Computed values

At the EV93 level, the point defect I_Cl (site 1 of 3) in CsCaMnCl₆ (C2, monoclinic) (1 in 18) shows a total spin magnetic moment of the cell of 12 μ_B and a largest on-site spin moment of 3.821 μ_B.
According to r2SCAN+rVV10, the point defect V_S[0] (site 4 of 5) in ZrSn₃S₅Se₃ (P3m1, trigonal) (36-atom cell) has a calculated largest energy gap near the Fermi level of 0.906 eV and a calculated gap between the highest occupied and lowest unoccupied levels of 0.906 eV.